Simulation summary

NbRe5Te8 (110) surface (space group P1) by r2SCAN+rVV10 -> specific surface energy 0.5 J/m²
NaAlTe2 (space group I4/mcm) by a fit to the RPA's screening (on r2SCAN's bands) -> inverse screening length 1.13 Å⁻¹
Na4CaBi2 (001) surface (space group P21/m) by r2SCAN+rVV10 -> specific surface energy 0.3 J/m²
V2BS (space group P63/mmc) by DFT-PBEsol -> atomic volume 11 Å^3/atom
Ba3NiO4 (space group Pmmm) by r2SCAN+U -> modulus of rigidity (G) 45 GPa, Young modulus 117 GPa
HfPd2Au3 (space group C2/m) by DFT-r2SCAN -> intrinsic resistivity at 300 K 20 micro-ohm cm
Tm2HfN3 (space group Immm), (001) surface by DFT-r2SCAN -> specific surface energy 1.4 J/m²
α-MgH2 by an optimally tuned hybrid (PBE-based) -> calculated difference between the minimum direct gap and the fundamental gap with the optimally tuned hybrid functional 1.01 eV, tuned fraction of short-range exact exchange 45.3 %, Wannier spread Ω of the orbital used for tuning 1.21 Å²